rev-vdW-DF2//r2SCAN+rVV10 predicts that the reaction Si-H* + SiMe3(NMe2) → Si-SiMe3* + HNMe2 (ligand exchange on a hydrogen-ended surface) on Si(111), with one H on each top Si atom (1.15 nm² cell) (remark: not checked against measurements) has a transition-state energy relative to the adsorbed state of 1.41 eV, an ETS − E(separated reactants) of 1.00 eV, a reverse barrier from the adsorbed products of 1.22 eV and a max(Ej − Ei) over all states i and later states j of the reaction path, including the desorbed state of 1.41 eV.

HSE06-D3(BJ)//r2SCAN+rVV10 gives the reaction O-Zr(NMe2)3* + H2O → O-Zr(NMe2)2(OH)* + HNMe2 (co-reactant's ligand exchange; following O-H* + Zr(NMe2)4 → O-Zr(NMe2)3* + HNMe2; the grafted Zr is bonded to one O and one OH of the surface) on hydroxylated α-cristobalite SiO2(101) with 4.9 single silanols per nm² (1.63 nm² cell) (remark: r2SCAN+rVV10 missed its lab check on barriers; a barrierless path may exist; a lower path may exist; other bonds change too; the starting surface has a lower form) an activation energy from the start of the reaction path of 0.12 eV, an ETS − E(separated reactants) of -0.85 eV and a reverse barrier from the adsorbed products of 0.51 eV.